Computed values

r2SCAN+rVV10 gives a short-circuited IrO<sub>2</sub>(100)/Hf<sub>0.5</sub>Zr<sub>0.5</sub>O<sub>2</sub>(001)/IrO<sub>2</sub>(100) capacitor with a polar Pca2_1 film and O-terminated electrodes (8 cation planes thick, ordered alloy, rutile IrO2 strained to fit the film, abrupt single-domain model, polarization counted from cubic fluorite, polarized from bottom to top, with one O vacancy in the outermost layer at the bottom interface, one per 79 Å², neutral cell, planes counted from the interface that the polarization points away from) (remark: not checked against measurements; the film became distorted at an interface) an average cation Bader charge in cation layer 1 of 2.64 e, an average cation Bader charge in cation layer 2 of 2.67 e, an average cation Bader charge in cation layer 3 of 2.67 e, an average cation Bader charge in cation layer 4 of 2.67 e, an average cation Bader charge in cation layer 5 of 2.67 e and an average cation Bader charge in cation layer 6 of 2.67 e. optB88-vdW//rev-vdW-DF2 gives Ru(10-15) with adsorbed CCHCHCHCH(C)O (remark: the same calculation in rev-vdW-DF2 missed its lab check) a formation energy taking CH<sub>4</sub>(g), H<sub>2</sub>O(g) and H<sub>2</sub>(g) as reference states of 5.00 eV. RPBE//r2SCAN+rVV10 predicts that the reaction Hf* + Htfac(g) → Hf(tfac)* + H* (on O) (tfac = trifluoroacetylacetonate) at a top Hf atom (originally bonded to 5 O) on bare amorphous HfO2 (1.19 nm² cell) (remark: not checked against measurements; one patch of a glass that a learned potential made) has a reaction energy for uptake of the ligand of -1.54 eV. r2SCAN meta-GGA gives C1 Ge3 Lu5 (P6<sub>3</sub>/mcm, no. 193) (geometry optimized at the r²SCAN level) a ballistic-limit conductance per cross-sectional area, current crossing the (0001) plane of 0.417 ×10¹⁵ S/m², a ballistic-limit conductance per cross-sectional area, current crossing the (10-10) plane of 0.176 ×10¹⁵ S/m², a ballistic-limit conductance per cross-sectional area, current crossing the (11-20) plane of 0.176 ×10¹⁵ S/m² and a ballistic-limit conductance per cross-sectional area, current crossing the (10-11) plane of 0.339 ×10¹⁵ S/m². ωB97M-V//ωB97X-D3(BJ) predicts that the gas-phase ion-pair formation e⁻ + MoCl2(PMe3)2 → MoCl(PMe3)2⁺ + Cl⁻ + e⁻ (remark: not checked against measurements; a ground state's spin is unsure) has a thermodynamic energy threshold E<sub>thr</sub> at 0 K of 6.25 eV. LDA on r2SCAN+rVV10 geometries gives a t-HfO<sub>2</sub> (101) slab in vacuum (P42/nmc, 6 cation layers) (indexed with a = 3.6 Å, b = 3.6 Å, c = 5.2 Å, no adsorbates, In-doped in the second cation layer, 2 In on Hf sites and 1 O vacancy per 45 Å² cell) (remark: not checked against measurements; the doped film is only metastable) a solution energy (taking up bixbyite In2O3 and giving off monoclinic HfO2) of 0.224 eV per In and an E<sub>vac</sub> offset change vs. undoped film (dopant-side face − far face) of -0.83 eV. HISS predicts that O-deficient site (V_O) with added H close to the a-Al<sub>2</sub>O<sub>3</sub>/a-InGaZn<sub>4</sub>O<sub>7</sub> interface (at a depth of 0.7 Å in amorphous Al<sub>2</sub>O<sub>3</sub> from interface 1) (remark: one site in one model; a metastable level in HSE06; the passivant doesn't stay bonded at the defect; includes a wider rearrangement of the stack; its depth differs with its charge; the same calculation in HSE06 missed its lab check) has a thermodynamic transition level ε(+2/+1) relative to the valence band maximum of amorphous InGaZn<sub>4</sub>O<sub>7</sub> of 1.58 eV. LAK on r2SCAN geometries predicts that an O atom (bonded to 3 In; 3.74 Å from the defect) at an O vacancy holding one H (charge -1; as H on metal; the missing O was bonded to 1 In, 1 Ga and 2 Zn; nearest metals Zn at 1.9 Å, Ga at 1.9 Å, In at 2.3 Å, Zn at 2.4 Å and Ga at 3.5 Å) in InGaZnO<sub>4</sub> in a low-density amorphous state at 5.53 g/cm³ (remark: such values missed their lab check; a learned potential made the glass; it may ionize in a larger cell; metals trap two of the electrons, and in HSE06 such forms are almost never as stable as charge +1) has a C_Q (e²qQ/h) of ¹⁷O of 4.73 MHz. r2SCAN+rVV10 gives Si<sub>2</sub>H<sub>6</sub> adsorbed on TiN(111) with O occupying all sites of the next N layer (associative (non-dissociative) adsorption at 1.08 nm⁻²) (remark: not checked against measurements; an idealized termination; at best metastable, as a reacted form is lower in r2SCAN+rVV10) an adsorption energy E<sub>ads</sub> (negative = exothermic) of -0.31 eV. rev-vdW-DF2//r2SCAN+rVV10 predicts that the reaction N-AlMe2* + NH3 → N-AlMe(NH2)* + CH4 (co-reactant's ligand exchange; following N-H* + AlMe3 → N-AlMe2* + CH4; the grafted Al is bonded to one N and two NH2 of the surface) on β-Si3N4(0001) with 6.0 NH2 and 6.0 NH per nm² (1.50 nm² cell) (remark: r2SCAN+rVV10 missed its lab check on barriers) has an activation energy from the adsorbed state of 1.60 eV, an apparent barrier referenced to separated reactants of 1.23 eV and a barrier for the back reaction of the adsorbed products of 2.23 eV. HSE06-D3//r2SCAN+rVV10 predicts that SiMe3(NHSiMe3) adsorbed on amorphous Al2O3 with 7.2 OH per nm² (associative (non-dissociative) adsorption at 0.45 nm⁻²) (remark: not checked against measurements; one small patch, and a learned potential made the glass; the surface is metastable, as it has a lower form) has an adsorption energy E<sub>ads</sub> (negative = exothermic) of -1.22 eV. r2SCAN on HSE06 geometries predicts that a vacancy of Ga in wurtzite GaN (P63mc) (charge 0, spin 3/2, about C3v symmetry, nucleus: Ga with 4 N at 1.92 to 1.95 Å, 1.92 Å from the atom with the most spin, mean of 3 alike) has a ⁶⁹Ga quadrupolar coupling constant C<sub>Q</sub> of -6.99 MHz and a net spin within the atom's Voronoi cell of -0.004 electrons. RPBE on rescaled r2SCAN geometries predicts that a freestanding (111) thin film (t = 0.56 nm) of Al1 Pt1 (P2<sub>1</sub>3, no. 198) (asymmetric slab of 8 atomic layers, Pt-terminated top surface cut 0.87 Å above the next Al layer, T = 300 K, transport along [10-1]) (remark: not checked against measurements) has a ballistic conductance per unit width G/W of 3.35 G₀/nm, a ballistic electrical conductance divided by cross-section area of 0.455 ×10¹⁵ S/m², a ballistic conductance per unit area relative to bulk of 2.01 and a fraction of bulk conductivity at the same constant scattering time of 1.56. r2SCAN meta-GGA gives the Al–F complex (AlSi–FO) in quartz (SiO<sub>2</sub>) (P3<sub>2</sub>21, no. 154) (charge 0, atom: F with 1 Si at 1.66 Å and 1 Al at 1.89 Å, part of the defect) a ground-state Bader charge of F of -0.88 e. HSE06 (partly with r2SCAN force constants) + T-matrix and Boltzmann transport gives the Ge vacancy in rutile GeO<sub>2</sub> (defect charge -4, conc. 1E20 cm-3, temp. 300 K, relaxation-time approx., w/o free-carrier scattering) (remark: the same calculation in r2SCAN missed its lab check on dopants that give free carriers; the defect's scattering is probably a little low; the change in the bonds probably reaches beyond the atoms calculated; a lower structure may have been missed; this charge state may not be the stable one) a frequency below which phonons carry 50% of the heat of 3.1 THz and a phonon mean free path ℓ at which the normalised accumulated κ is 50% of 75 nm. transition-state theory on rev-vdW-DF2//r2SCAN+rVV10 predicts that the reaction HfCp(NMe2)3 → C11H22HfN3* + H* (by C-H scission; HfCp(NMe2)3 = (cyclopentadienyl)tris(dimethylamido)hafnium) at a full inhibitor layer of butylphosphonic acid (bound by BuPO3H2 → PC4H10O3* + ½ H2; 5.4 per nm²), less one molecule per cell, on bare W(110) (1.48 nm² cell, gas at 10 Pa) (remark: not checked against measurements; from a constrained structure, not a true saddle; the final products' energy is unknown; the reference layer relaxed to a lower form; with estimated vibrations) has a log10 of the net rate per site in s⁻¹ at 150 °C, ignoring competing reactions of -74.4, a log10 of the net rate per site in s⁻¹ at 250 °C, ignoring competing reactions of -61.6 and a log10 of the net rate per site in s⁻¹ at 350 °C, ignoring competing reactions of -52.8. a collision-limit estimate on CCSD(T)//PBE0-D3(BJ) predicts that the gas-phase reaction HfCl4(SMe2) → HfCl4 + Me2S (remark: not checked against measurements) has a log10 k<sub>∞</sub> (s⁻¹), upper bound, 200 °C of 9.7, a log10 k<sub>∞</sub> (s⁻¹), upper bound, 300 °C of 11.1 and a log10 k<sub>∞</sub> (s⁻¹), upper bound, 400 °C of 12.1. r2SCAN+rVV10 predicts that the reaction AsH3(g) + Cl* → AsH2* + HCl(g) (exchange with a surface group; the two bonds swap partners) at a surface Si atom on chlorine-terminated Si(111) surface (periodic cell with a 1.15 nm² cross section) (remark: not checked against measurements) has an activation energy from the adsorbed state of 2.45 eV, an E(TS) − E(separated reactants) of 2.30 eV, a transition-state energy relative to the adsorbed products of 2.13 eV and an overall barrier height including desorption, max(E<sub>j</sub> − E<sub>i</sub>) over all states i and later states j of 2.45 eV. HSE06 on r2SCAN+rVV10 geometries predicts that zinc-blende-type AlN alloyed with Ca and Hf at cation fractions of 4.17% and 4.17%, respectively (unstressed, disorder represented by a single Al<sub>44</sub>Ca<sub>2</sub>Hf<sub>2</sub>N<sub>48</sub> quasirandom cell) (remark: not checked against measurements) has a valence band top measured from that of the wurtzite phase, using anion alignment of 0.58 eV and an E<sub>CBM</sub> − E<sub>CBM</sub>(wurtzite), aligned at the anions of -1.08 eV. HSE06 hybrid DFT gives amorphous In-Zn-O (In:Zn = 1:5) containing one interstitial H<sub>2</sub> molecule (remark: a learned potential made the glass; not checked against measurements) a standard deviation over void-adjacent sites of the lowest single-step barrier for H<sub>2</sub> dissociation into a metal-bound H and a hydroxyl in charge state 0 of 0.22 eV and a standard deviation of the lowest single-hop H<sub>2</sub> migration barrier over void-adjacent sites in charge state 0 of 0.15 eV. r2SCAN-D4//ωB97X-D3(BJ) gives the gas-phase electron–FeO(OH)<sub>2</sub> collision process yielding the Fe(OH)<sub>2</sub>⁺ fragment ion, a neutral O atom and 2 free electrons (remark: not checked against measurements; the double hybrid and the other functionals disagree) a thermodynamic energy threshold E<sub>thr</sub> at 0 K of 12.51 eV. rev-vdW-DF2 predicts that N(CH<sub>3</sub>)<sub>2</sub>(ads) on PtSi(011) (b < a < c setting) with outermost Si layer has a q<sub>Bader</sub>(ads) of -0.68 e, an adsorbate-induced work function change, one adsorbate per 1.58 nm² of -0.39 eV and a wavenumber of the stiffest harmonic adsorbate mode of 3008 1/cm. r2SCAN+rVV10 gives the reaction Si-O + H2O → Si-OH + H-O of one molecule with one Si-O bond in Hf<sub>2</sub>Si<sub>2</sub>O<sub>5</sub>N<sub>2</sub> in the amorphous state (for a single Si–O bond of 1.59 Å chosen as representative, the attacked Si having 3 O and 1 N nearest neighbours and the leaving O having 2 Si subtending 171°, molecule adjacent prior to reaction) (remark: a learned potential made the glass; other bonds change too) a net Bader charge of the silicon atom under attack of 3.22 e, a leaving O Bader charge of -1.65 e, a Bader charge of the molecule-derived O of -1.34 e and an AIM charge on the hydrogen atom being transferred of 0.67 e. r2SCAN-D4//ωB97X-D3(BJ) predicts that the splitting of a free BHI molecule into neutral BI and H fragments (remark: not checked against measurements) has a bond cleavage energy at 0 K of 3.18 eV.